First-principles data

| formula | space group | theory | excess enthalpy over a mechanical mixture of Pm-3m CrIr3 and Pm-3m CrAu3 [meV per atom] | ν (Hill average) | polycrystalline longitudinal elastic wave velocity vl [km s⁻¹] | S-wave velocity of the polycrystalline material [km s⁻¹] | elastic Debye temperature θD [K] |
|---|---|---|---|---|---|---|---|
| Cr2IrAu5 | I4/mmm | PBEsol | 109.9 | 0.365 | 3.935 | 1.812 | 242.2 |